{"compound": "tetragonal Al5Rh", "space_group": "I4/mcm", "method": "DFT (PBEsol)", "electronic DOS in a window of about ±0.4 eV centered on the Fermi energy [states/eV per atom]": 0.338}
{"compound": "orthorhombic HgIn4Se3(110) slab", "space_group": "Pmn21", "system": "12.0 Å film", "method": "r2SCAN+D4", "calculated lowest direct band-gap energy E_dir [eV]": 0.518}